copper, slab cut parallel to the (111) plane, approx. thickness 8 Å, Al instead of the outermost Cu | r2SCAN | electronic DOS in a window of about ±0.2 eV centered on the Fermi energy: 0.292 states/eV per atom
(001)-oriented CrB-type nickel monoboride surface, 8.9 Å thick film | PBE | electronic DOS in a window of about ±0.2 eV centered on the Fermi energy: 0.321 states/eV per atom
CuScSi, slab cut parallel to the (10-10) plane, ~11 Å thick, indexed on the ordered crystal's axes | r2SCAN+D3(BJ) | electronic DOS in a window of about ±0.2 eV centered on the Fermi energy: 0.252 states/eV per atom
HfPtSe2Te2 [Pm, No. 6], nanosheet, 1L | PBE+D3(BJ) | electronic DOS in a window of about ±0.2 eV centered on the Fermi energy: 0.253 states/eV per atom
CrTiZrN3 [Imm2] | r2SCAN | electronic DOS in a window of about ±0.2 eV centered on the Fermi energy: 0.311 states/eV per atom | spin polarization near EF: -20.37 % | maximum local spin moment: 2.815 Bohr magnetons
(010)-oriented CoGe2Ni surface [Pmn2_1, No. 31], 5.3 Å thick film | LDA | electronic DOS in a window of about ±0.2 eV centered on the Fermi energy: 1.076 states/eV per atom
(001)-oriented ordered Hf0.2Ti0.8N surface [I4/m, No. 87], 4.3 Å thick film | r2SCAN | electronic DOS in a window of about ±0.2 eV centered on the Fermi energy: 0.484 states/eV per atom
AgTi [P4/nmm, No. 129] | optB86b-vdW | electronic DOS in a window of about ±0.2 eV centered on the Fermi energy: 0.474 states/eV per atom
(11-20)-oriented Cu3Mg surface [R-3m, No. 166], 5.4 Å thick film | PBEsol | electronic DOS in a window of about ±0.2 eV centered on the Fermi energy: 0.433 states/eV per atom
(010)-oriented CoCuNi surface [Imm2, No. 44], 3.6 Å thick film | PBEsol | electronic DOS in a window of about ±0.2 eV centered on the Fermi energy: 1.341 states/eV per atom | spin polarization near EF: -76.86 % | maximum local spin moment: 1.849 Bohr magnetons
WMo [Cmmm] | PBE | electronic DOS in a window of about ±0.2 eV centered on the Fermi energy: 0.566 states/eV per atom
(100)-oriented ordered CdS0.5Se0.5 surface [P4/nmm, No. 129], 6.0 Å thick film | LDA | electronic DOS in a window of about ±0.2 eV centered on the Fermi energy: 0.392 states/eV per atom
NiCuAl [I4mm] | PBE | electronic DOS in a window of about ±0.2 eV centered on the Fermi energy: 0.448 states/eV per atom | shear modulus (VRH average): 37.19 GPa | polycrystalline Young's modulus (Hill): 102.9 GPa | C11: 156.1 GPa | C12: 154.1 GPa | C13: 131.7 GPa
(0001)-oriented alpha-zirconium surface [P6_3/mmc, No. 194], 15.5 Å thick film | r2SCAN | electronic DOS in a window of about ±0.2 eV centered on the Fermi energy: 1.181 states/eV per atom
NiCu2 [Immm], (110) surface, 10.2 Å film | PBE (remark: doubtful) | electronic DOS in a window of about ±0.2 eV centered on the Fermi energy: 0.655 states/eV per atom
MoRu [R-3m, No. 166] | PBEsol | electronic DOS in a window of about ±0.2 eV centered on the Fermi energy: 1.061 states/eV per atom
HfN3TiZr [Imm2, No. 44] | PBEsol | electronic DOS in a window of about ±0.2 eV centered on the Fermi energy: 0.383 states/eV per atom
(11-20)-oriented CuNi3Sn2 surface [P-6m2, No. 187], 4.3 Å thick film | r2SCAN (remark: doubtful) | electronic DOS in a window of about ±0.2 eV centered on the Fermi energy: 0.703 states/eV per atom
(10-10)-oriented N6Nb5Ta surface [P-62m, No. 189], 4.4 Å thick film | PBE | electronic DOS in a window of about ±0.2 eV centered on the Fermi energy: 0.884 states/eV per atom
Hf3Ge2 [P4/mbm], (100) surface, 14.2 Å film | r2SCAN | electronic DOS in a window of about ±0.2 eV centered on the Fermi energy: 0.676 states/eV per atom
(110)-oriented CoFePd2 surface [Pmmm, No. 47], 6.6 Å thick film | PBE | electronic DOS in a window of about ±0.2 eV centered on the Fermi energy: 0.993 states/eV per atom | spin polarization near EF: -77.65 % | maximum local spin moment: 3.155 Bohr magnetons
(110)-oriented B2 AgSc surface [Pm-3m, No. 221], 12.0 Å thick film | PBE | electronic DOS in a window of about ±0.2 eV centered on the Fermi energy: 0.952 states/eV per atom
C40 TaSi2 [P6222], (0001) surface, 4.4 Å film | PBE | electronic DOS in a window of about ±0.2 eV centered on the Fermi energy: 0.599 states/eV per atom
nickel diarsenide, slab cut parallel to the (111) plane, ~10 Å thick | PBEsol | electronic DOS in a window of about ±0.2 eV centered on the Fermi energy: 0.433 states/eV per atom
(100)-oriented Ge2LaNi2 surface [I4/mmm, No. 139], 8.3 Å thick film | PBEsol | electronic DOS in a window of about ±0.2 eV centered on the Fermi energy: 0.649 states/eV per atom
(10-10)-oriented AuCuSn2 surface [P-3m1, No. 164], 11.0 Å thick film | RPBE (remark: doubtful) | electronic DOS in a window of about ±0.2 eV centered on the Fermi energy: 0.468 states/eV per atom
1T-platinum ditelluride | LDA | electronic DOS in a window of about ±0.2 eV centered on the Fermi energy: 0.431 states/eV per atom
MoSeTe [Pm, No. 6], nanosheet, 2-layer-thick film | LDA | electronic DOS in a window of about ±0.2 eV centered on the Fermi energy: 0.265 states/eV per atom
(010)-oriented Co2NiSi2V surface [P2_1/m, No. 11], 3.5 Å thick film | r2SCAN | electronic DOS in a window of about ±0.2 eV centered on the Fermi energy: 0.818 states/eV per atom
(11-20)-oriented AsBeGeP surface [R3m, No. 160], 5.6 Å thick film | PBEsol | electronic DOS in a window of about ±0.2 eV centered on the Fermi energy: 0.268 states/eV per atom
Ni3Sn4 [C2/m] | PBE | electronic DOS in a window of about ±0.2 eV centered on the Fermi energy: 0.441 states/eV per atom
(10-10)-oriented alpha-scandium surface, 8.6 Å thick film | r2SCAN+rVV10 | electronic DOS in a window of about ±0.2 eV centered on the Fermi energy: 1.678 states/eV per atom